Formula  Space group  Functional  Result
Zr3Ge2  P4/mbm  r2SCAN  density 7.14 g/cm³; energy above competing phases -3 meV/atom; cohesive energy 5.86 eV/atom; states at Fermi level 0.76 per eV per atom
Cu2ZnGeTeS3  Cm  r2SCAN  density 4.96 g/cm³; energy above competing phases 52 meV/atom; cohesive energy 3.47 eV/atom
Sr2CeO4  Pbam  r²SCAN+U  density 5.51 g/cm³; energy above competing phases -36 meV/atom
Zn3BeSe4  I-42m  r²SCAN+rVV10  density 5.16 g/cm³; energy above competing phases 9 meV/atom; cohesive energy 3.32 eV/atom